{"formula": "amorphous In-Ga oxide (In:Ga = 3:1)", "case": "O atom (bonded to 3 In; 3.73 Å from the defect) at an O vacancy (charge +2; the missing O was bonded to 3 In and 1 Ga; nearest metals In at 2.2 Å, Ga at 2.2 Å, In at 2.3 Å, In at 2.5 Å and In at 3.3 Å)", "xc": "HSE06 on r2SCAN geometries", "remark": "such values missed their lab check; a learned potential made the glass; the structure isn't a minimum in HSE06", "¹⁷O NMR quadrupolar coupling parameter C_Q [MHz]": 4.18}
{"formula": "Ge(111), with one H on each top Ge atom", "case": "etch step (*Ge)GeCl3 + HCl(g) → *GeH + GeCl4(g) (HCl breaking the last Ge-Ge back bond), 1.25 nm² cell", "xc": "HSE06-D3(BJ)//r2SCAN+rVV10 with a ωB97M-V cluster correction", "remark": "not checked against measurements", "adsorption energy E_ads before reaction (negative = exothermic) [eV]": -0.24, "energy of reaction for infinitely separated reactants and products [eV]": 0.53, "adsorbed product complex energy with respect to the isolated reactants [eV]": 0.25, "desorption energy E_des of the volatile product [eV]": 0.28}
{"formula": "freestanding ZrO₂ membrane with (111) faces and 6 cation layers, derived from the polar oIII polymorph (Pca2_1)", "case": "polar axis c, with 1 × (OH⁻ added on the positive face and H⁺ added on the negative face), doped with 1 Si for Zr per 46 Å² cell, dopants in the outermost cation layer at the polarization's positive face", "xc": "r2SCAN+rVV10", "remark": "this method missed its lab check", "dopant segregation energy referenced to the film's central layers (negative when segregation is favoured) [eV per Si]": -1.451}
{"formula": "a-In-Zn-O (cation ratio In:Zn = 1:5)", "case": "Zn atom (bonded to 4 O; 3.84 Å from the defect) at interstitial H (charge -1; as a hydroxyl; nearest metals Zn at 2.4 Å, Zn at 2.6 Å, Zn at 2.7 Å, Zn at 2.9 Å and Zn at 3.0 Å)", "xc": "HSE06 on r2SCAN geometries", "remark": "such values missed their lab check; a learned potential made the glass; it may ionize in a larger cell; metals trap two of the electrons, and in HSE06 such forms are almost never as stable as charge +1", "⁶⁷Zn C_Q [MHz]": -22.0}
{"formula": "ZnInGaO₄ (indium gallium zinc oxide)", "sg": "R3m, No. 160", "case": "Fᵢ, ordered approximant, net defect charge -1 e", "xc": "HSE06 (partly with r2SCAN force constants) + T-matrix", "remark": "not checked against measurements; the defect's scattering is probably a little low; a charged defect's resonance can depend on the cell's size; the real, disordered material conducts heat much less well", "lowest resonant phonon-scattering frequency, sharp or broad, from the scattering phase shifts [THz]": 4.0}
{"formula": "surface obtained by adsorbing 7.8 HCl per nm² on the bare (101) face of anatase TiO₂", "case": "removal of one surface atom as TiCl4(g), 1.16 nm² supercell", "xc": "RPBE//r2SCAN+rVV10", "remark": "not checked against measurements; a rebuilt layer, which a real surface needn't reach; an upper bound", "energy cost of removal at the easiest site found, with any ligands abstracted from the surface [eV]": 0.15}
{"formula": "Sc in place of one Rh atom 0.7 Å below the stepped Rh(211) surface", "xc": "RPBE on rescaled rev-vdW-DF2 geometries", "remark": "the same calculation in rev-vdW-DF2 missed its lab check on pure metals", "substitution energy E_sub (Sc on the Rh site, elemental solid reference states) [eV]": -2.58, "energy change on moving the impurity to this site from an equivalent site 4.5 Å below the surface [eV]": -0.80}
{"formula": "an O vacancy near the interface of amorphous HfO2 on amorphous SiO2 (model 2)", "case": "5.4 Å into the amorphous HfO2 from interface 1, total charge 0, reaction: among the atoms of the O vacancy + H2, a step that breaks Hf-H, Hf-H, Hf-H and Hf-O and forms Hf-H, Hf-H, Hf-O, Hf-H and Hf-O", "xc": "RPBE", "remark": "one path at one site in one model; a more direct path may be much lower; not checked against measurements", "ETS relative to neutral site + H₂(g) [eV]": 0.03}
{"formula": "As₂Se₃ glass", "case": "reaction As-Se + HF → As-F + H-Se of one molecule with one As-Se bond, attack on As bonded to 3 Se, cleaving one typical 2.4 Å bond to Se that bridges 2 As at 100°", "xc": "r2SCAN+rVV10", "remark": "a learned potential made the glass; the highest of 2 saddles", "zero-point energy correction to the transition-state energy relative to the free gas and the empty glass [eV]": -0.02}
{"formula": "TS2 of the HF₂⁻-mediated Si-Si bond cleavage in water for the silicon model cluster SiF₃-SiH(SiH₃)₂", "case": "3 further explicit waters, etchant at 1 mol/L, associative path; at this point: Si-F forms and H transfer", "xc": "ωB97M-V/SMD//B3LYP-D4", "Wiberg bond index of the Si–Si bond to the leaving group": 0.84, "intrinsic atomic orbital (IAO) charge on the Si center [e]": 1.71, "leaving Si atom charge (IAO) [e]": -0.08, "Wiberg bond order (WBO) of the forming silicon–fluorine bond": 0.14}
{"formula": "polar orthorhombic (Pca21) Hf0.75Zr0.25O2 with Ti on 6.25% of the cation sites", "case": "stress-free, one quasi-random Hf23Zr7Ti2O64 cell, uniform polarization reversal through the tetragonal structure", "xc": "r2SCAN+rVV10", "average relative displacement of anions and cations on polarization reversal [Å]": 0.568, "effective charge of an anion over its travel [e]": -1.96}
{"formula": "a free-standing (011) film of 5 cation layers cut from polar orthorhombic (Pmn21) HfO2", "case": "indexed on a 3.4 × 5.1 × 3.8 Å cell, with 2 × (O replaced by NH) on each face per 43 Å² cell", "xc": "r2SCAN+rVV10", "remark": "the same calculation in HSE06 missed its lab check; it may have no barrier to the lower form; sensitive to the arrangement of H; only metastable; the k-mesh can miss a band edge", "ionisation energy I from bulk Ev at the surface with positive bound charge [eV]": 5.69, "ionisation energy from the bulk band edge (polarisation's negative face) [eV]": 7.86}
{"formula": "(Ge, Ce) co-doped monoclinic Hf₀.₅Zr₀.₅O₂ (P21/c) with 3.12% Ge and 3.12% Ce on the cation sites", "case": "fully relaxed, single Hf₁₅Zr₁₅GeCeO₆₄ SQS", "xc": "r2SCAN+rVV10", "theoretical density [g/cm3]": 7.859, "effective frequency of the polar lattice vibrations [1/cm]": 341}
{"formula": "a-In-Ga-O (cation ratio In:Ga = 1:2)", "case": "O atom (bonded to 1 In and 2 Ga at 1.82 to 2.12 Å), non-defective cell, melt-quench realization 8", "xc": "HSE06 on r2SCAN geometries", "remark": "such values missed their lab check; a learned potential made the glass", "¹⁷O NMR quadrupolar coupling parameter C_Q [MHz]": 5.31}
{"formula": "antipolar Pbca-Hf₀.₅Zr₀.₅O₂ with 3.12% of the host cations replaced by yttrium and 3.12% by phosphorus", "case": "fully relaxed, single Hf₁₅Zr₁₅YPO₆₄ SQS", "xc": "r2SCAN", "remark": "not checked against measurements", "shortest cell edge in the pseudocubic setting [Å]": 5.034, "intermediate pseudocubic lattice constant [Å]": 5.106, "longest pseudocubic axis [Å]": 5.272}
{"formula": "the reaction Ni(CO)* → Ni* + CO* on Ni-terminated δ-Ni2Si(100) (axes b < a < c) precovered with 5.7 CO per nm²", "case": "1.05 nm² cell", "xc": "rev-vdW-DF2", "remark": "this method missed its lab check on clean surfaces' barriers; the surface itself rearranges; no saddle, and the path may rise further", "maximum energy along the proposed reaction path, relative to the adsorbed reactant [eV]": 0.86}
{"formula": "adlayer of acac on Al/Cu-terminated θ-CuAl2(101)", "case": "1.41 nm² cell, acac: acetylacetonate", "xc": "RPBE//rev-vdW-DF2", "remark": "not checked against measurements", "mean formation energy per adsorbate at 0.7 per nm², referenced to CH₄(g), H₂O(g) and H₂(g) [eV]": 5.17, "mean formation energy per adsorbate at 1.4 per nm², referenced to CH₄(g), H₂O(g) and H₂(g) [eV]": 5.26, "mean formation energy per adsorbate at 2.1 per nm², referenced to CH₄(g), H₂O(g) and H₂(g) [eV]": 5.48, "mean formation energy per adsorbate at 2.8 per nm², referenced to CH₄(g), H₂O(g) and H₂(g) [eV]": 5.66, "mean formation energy per adsorbate at 3.6 per nm², referenced to CH₄(g), H₂O(g) and H₂(g) [eV]": 5.93}
{"formula": "gas-phase dissociative ionization e⁻ + AlMe2(hmds) → AlMe2 + hmds⁺ (rearranged) + 2 e⁻", "case": "hmds: bis(trimethylsilyl)amido", "xc": "r2SCAN-D4//ωB97X-D3(BJ)", "remark": "not checked against measurements", "thermochemical reaction threshold ΔE(0 K) [eV]": 10.37}
{"formula": "isolated Co adatom on Cu(100) with 25% Au in the top layer", "xc": "transition-state theory on RPBE with r2SCAN+rVV10's prefactor", "remark": "not checked against measurements; the added element's arrangement is assumed", "single-path hopping rate in the most favourable direction at 25 °C [s⁻¹]": 270, "single-path hopping rate in the most favourable direction at 100 °C [s⁻¹]": 30000, "single-path hopping rate in the most favourable direction at 250 °C [s⁻¹]": 6.2e+06, "single-path hopping rate in the most favourable direction at 400 °C [s⁻¹]": 1.2e+08}
{"formula": "aluminum-doped Hf₀.₂₅Zr₀.₇₅O₂, antipolar orthorhombic phase (Pbca), 12.5% of cation sites doped, 3.12% of oxygen sites vacant as compensation", "case": "fully relaxed, single Zr₂₁Hf₇Al₄O₆₂ SQS", "xc": "PBEsol", "remark": "not checked against measurements; a more distorted form of the stress-free polar phase is lower", "ΔE relative to the polar Pca2_1 phase [meV per formula unit]": 4.9}
{"formula": "aqueous conversion of [CrO2(C2O4)(H2O)] (distorted trigonal bipyramidal, singlet, ligand bound by 2 carboxyl O) to [CrO2(C2HO4)(OH)(H2O)] (octahedral, singlet, ligand bound by 2 carboxyl O, protonated at carboxyl O)", "case": "balanced by liquid water; ligand, in any protonation state: oxalate", "xc": "LC-ωPBE-D3(BJ)/SMD//B3LYP-D4 with no outer waters", "remark": "not checked against measurements", "standard-state Gibbs free energy change (25 °C) [kJ mol⁻¹]": 24.3}
{"formula": "elementary step (CH₃)₂NNH₂* → CH₃N(CH₂)NH₂* + H* on CO-covered Ir(111) with 7.8 preadsorbed CO per nm²", "case": "supercell area of 1.03 nm²", "xc": "harmonic transition-state theory on optB88-vdW//rev-vdW-DF2", "remark": "the same calculation in rev-vdW-DF2 missed its lab check on clean surfaces' barriers; the layer rearranges into a higher form than its reference, and a lower one may exist; any barrier to entering the layer is left out; may be too fast, as any rise to the separated fragments isn't counted", "log10 γ (reaction probability per gas-phase collision with the surface, no blocking by the layer, 300 °C)": -6.8}
{"formula": "In_2 on clean C54 TiSi₂(001)", "case": "best structure from the search, no reaction with the substrate", "xc": "RPBE", "remark": "the same calculation in r2SCAN+rVV10 missed its lab check; rests on an intact structure that is metastable against reacting with the surface; the thin slab distorts; the surface is metastable, as it has a lower form", "per-atom dissociation energy of the supported cluster into isolated adatoms [eV]": 0.19, "energy to remove one atom from the cluster as an isolated adatom [eV]": 0.37, "per-atom atomisation energy of the adsorbed cluster into gas-phase atoms, leaving the clean slab [eV]": 2.10}
{"formula": "an O vacancy near the interface of SiO2 on Si0.75Ge0.25(001) strained to Si", "case": "5.7 Å into the amorphous SiO2 from interface 1, total charge 0, reaction: Si-Si + HF → Si-F + H-Si", "xc": "HISS", "remark": "one path at one site in one model; an end point may not be fully relaxed; the reactants have a lower arrangement; not checked against measurements", "relative energy of the initial state (zero: separated neutral site and HF gas molecule) [eV]": 0.11}